Calculated properties

formula, space group, theory, result
CsYSe4, "P4/nbm, #125", r2SCAN+rVV10, principal component of the electric field gradient at the cesium site -10.2 ×10²¹ V/m²; η of the EFG at Cs 0.00; size of the Cs NMR quadrupolar coupling CQ 0.848 MHz; position of the highest-frequency peak in the cesium NQR spectrum 0.182 MHz; principal component of the electric field gradient at the yttrium site 1.84 ×10²¹ V/m²; η of the EFG at Y 0.00
Ga2CrS4, "P-1, #2", r2SCAN+rVV10, C11 121 GPa; C12 32.4 GPa; C13 15.7 GPa; C22 103 GPa; C23 15.4 GPa; C33 53.6 GPa
Si(PO4)(OH), "C2/c, #15", DFT-r2SCAN, principal component of the electric field gradient at the hydrogen site 3.80 ×10²¹ V/m²; η of the EFG at H 0.16; size of the H NMR quadrupolar coupling CQ 0.262 MHz; position of the highest-frequency peak in the hydrogen NQR spectrum 0.207 MHz; principal component of the electric field gradient at the silicon site 1.39 ×10²¹ V/m²; η of the EFG at Si 0.83
Ni3Ir3Ga2, "Pmmm, #47", DFT-r2SCAN, C44 151 GPa; C55 150 GPa; C66 16.3 GPa
Cs3BaMg2F9, "P-3m1, #164", DFT-r2SCAN, in-plane (ab) hole effective mass 5.7 m0; effective mass of holes in the c direction 3.4 m0
MnGa2, P4/mmm, DFT-r2SCAN, size of the Ga NMR quadrupolar coupling CQ 64.1 MHz; position of the highest-frequency peak in the gallium NQR spectrum 34.3 MHz
Na2LiPaSe4, "P2/m, #10", r2SCAN+rVV10 shifted to the HSE06 gap, "calculated offset of the absorption onset above the band gap 0.21 eV; photon energy at which the direct absorption coefficient reaches 10 μm⁻¹ 2.60 eV; linear absorption coefficient (direct transitions, 589 nm) 0.00 per μm; ideal PCE at 0.5 μm absorber thickness (direct transitions only) 13.5 %"
Tb2CBrCl, P3m1, r2SCAN+rVV10 shifted to the HSE06 gap, long-wavelength index of refraction 2.65; high-frequency dielectric constant 7.04; real part of the complex refractive index at 589 nm 2.38; double refraction at long wavelengths 0.384; birefringence (λ = 589 nm) 0.261; photon energy at which the direct absorption coefficient reaches 1 μm⁻¹ 1.48 eV
C9H18B10, P-1, DFT-HSE06, calculated bandgap energy 4.49 eV
Ni3VSeS3, "R3m, #160", DFT-r2SCAN, mean combined spin moment of each Ni atom and the polarization it induces 0.97 μB
Sc2Rh4GaAl, P4/mmm, DFT-r2SCAN, plasma frequency ωp 2.84 eV; root-mean-square Fermi velocity 6.18 ×10⁵ m/s; figure of merit ρ0λ 39.6 ×10⁻¹⁶ Ω m²; minimum unscreened plasma frequency 2.80 eV; maximum plasma frequency 2.91 eV; ρλ along the most favorable axis 37.6 ×10⁻¹⁶ Ω m²
Sr2ScNpO6, P21/c, r2SCAN shifted to the HSE06 gap, "photon energy at which the direct absorption coefficient reaches 1 μm⁻¹ 3.46 eV; calculated offset of the absorption onset above the band gap 0.44 eV; photon energy at which the direct absorption coefficient reaches 10 μm⁻¹ 5.32 eV; linear absorption coefficient (direct transitions, 589 nm) 0.00 per μm; ideal PCE at 0.5 μm absorber thickness (direct transitions only) 1.2 %"